Simulation summary

formula; space group; functional; remark; ΔE_mix vs. Pnma HgSe and Pnma HgTe [meV/atom]
ordered HgTe₀.₂₅Se₀.₇₅; Pm, monoclinic; HSE12s+SOC; doubtful: it includes the strain energy of another functional's geometry; 7.175